Computed values

α-Al2O3 [R-3c], Hf on Al's site next to Zn on Al's site, charge -1, spin 1/2, about C1 symmetry, nucleus: O with 2 Al at 1.78 to 1.88 Å, 1 Zn at 1.96 Å and 1 Hf at 2.13 Å, 2.13 Å from the atom with the most spin; hybrid DFT (HSE06); ¹⁷O HFC principal value A_ii (lowest in magnitude) -7.37 MHz; ¹⁷O A-tensor eigenvalue of intermediate magnitude -7.60 MHz; ¹⁷O HFC principal value A_ii (greatest in magnitude) -18.9 MHz; core spin-polarisation contribution to A_iso(¹⁷O) 1.57 MHz
HfO2 (hafnium(IV) oxide) [Pca2_1, orthorhombic], In dopant on a Hf site (InHf), charge +1, spin 1, about C1 symmetry, nucleus: O with 2 Hf at 2.03 to 2.14 Å, 1 O at 2.34 Å and 1 In at 2.44 Å, 2.97 Å from the atom with the most spin; hybrid DFT (HSE06) (remark: a lower, rearranged state exists; the electron may be partly the host's own); ¹⁷O HFC principal value A_ii (lowest in magnitude) 19.8 MHz; ¹⁷O A-tensor eigenvalue of intermediate magnitude 21.2 MHz; ¹⁷O HFC principal value A_ii (greatest in magnitude) -105 MHz; core spin-polarisation contribution to A_iso(¹⁷O) 36.0 MHz
beta-gallium sesquioxide, Sn dopant on a Ga site neighboring a Ca dopant on a Ga site (SnGa–CaGa), charge +1, spin 1/2, on the Ga site with 6 O at a mean 2.00 Å and the Ga site with 6 O at a mean 2.00 Å, about C1 symmetry, nucleus: O with 3 Ga at 1.86 to 1.95 Å, 2.76 Å from the atom with the most spin; hybrid DFT (HSE06); ¹⁷O HFC principal value A_ii (lowest in magnitude) -0.61 MHz; ¹⁷O A-tensor eigenvalue of intermediate magnitude -0.92 MHz; ¹⁷O HFC principal value A_ii (greatest in magnitude) -23.6 MHz; core spin-polarisation contribution to A_iso(¹⁷O) 6.09 MHz
alpha-quartz SiO2 [P3221], S on O's site next to Sn on Si's site, charge +3, spin 1/2, about C1 symmetry, nucleus: O with 2 Si at 1.61 to 1.62 Å, 2.97 Å from the atom with the most spin; hybrid DFT (HSE06); ¹⁷O HFC principal value A_ii (lowest in magnitude) -7.79 MHz; ¹⁷O A-tensor eigenvalue of intermediate magnitude -7.81 MHz; ¹⁷O HFC principal value A_ii (greatest in magnitude) -19.0 MHz; core spin-polarisation contribution to A_iso(¹⁷O) 2.70 MHz
ordered Hf0.5Zr0.5O2 [Pc, monoclinic], Y dopant on a Zr site neighboring a C dopant on an O site (YZr–CO), polar orthorhombic phase, Hf and Zr in alternate (001) planes, charge 0, spin 1/2, on the O site with 2 Hf and 1 Zr at a mean 2.11 Å, about C1 symmetry, nucleus: O with 1 C at 1.42 Å, 2 Hf at 2.10 to 2.88 Å and 1 Zr at 2.19 Å, 1.42 Å from the atom with the most spin; hybrid DFT (HSE06) (remark: this charge is never the stable one); ¹⁷O HFC principal value A_ii (lowest in magnitude) 7.11 MHz; ¹⁷O A-tensor eigenvalue of intermediate magnitude 8.53 MHz; ¹⁷O HFC principal value A_ii (greatest in magnitude) -61.0 MHz; core spin-polarisation contribution to A_iso(¹⁷O) 18.6 MHz
monoclinic zirconium(IV) oxide [P2_1/c, monoclinic], Ni dopant on a Zr site (NiZr), charge -1, spin 1/2, about C1 symmetry, nucleus: O with 1 Ni at 1.87 Å and 2 Zr at 2.06 to 2.14 Å, 1.87 Å from the atom with the most spin; hybrid DFT (HSE06); ¹⁷O HFC principal value A_ii (lowest in magnitude) -8.98 MHz; ¹⁷O A-tensor eigenvalue of intermediate magnitude 9.62 MHz; ¹⁷O HFC principal value A_ii (greatest in magnitude) -9.99 MHz; core spin-polarisation contribution to A_iso(¹⁷O) -6.61 MHz
cubic yttrium sesquioxide, Zr dopant on an Y site (ZrY), charge 0, spin 1/2, on the Y site with 6 O at a mean 2.28 Å, about C3 symmetry, nucleus: O with 4 Y at 2.25 to 2.32 Å, 5.75 Å from the atom with the most spin, mean of 3 alike; hybrid DFT (HSE06); ¹⁷O HFC principal value A_ii (lowest in magnitude) -1.93 MHz; ¹⁷O A-tensor eigenvalue of intermediate magnitude -1.98 MHz; ¹⁷O HFC principal value A_ii (greatest in magnitude) -2.70 MHz; core spin-polarisation contribution to A_iso(¹⁷O) 0.11 MHz
rutile (titanium(IV) oxide), Rh dopant on a Ti site (RhTi), charge +2, spin 3/2, about C2 symmetry, nucleus: O with 3 Ti at 1.93 to 1.99 Å, 4.5 Å from the atom with the most spin, mean of 4 alike; hybrid DFT (HSE06) (remark: the ground state is unsure); ¹⁷O HFC principal value A_ii (lowest in magnitude) 0.21 MHz; ¹⁷O A-tensor eigenvalue of intermediate magnitude 0.29 MHz; ¹⁷O HFC principal value A_ii (greatest in magnitude) -1.89 MHz; core spin-polarisation contribution to A_iso(¹⁷O) 0.52 MHz